{"compound": "LuRu2B2", "space_group": "I4/mmm", "method": "MS1", "calculated band gap [eV]": 0.0}
{"compound": "In5P2AsNSb", "space_group": "Cm", "method": "HSE06", "calculated band gap [eV]": 0.0}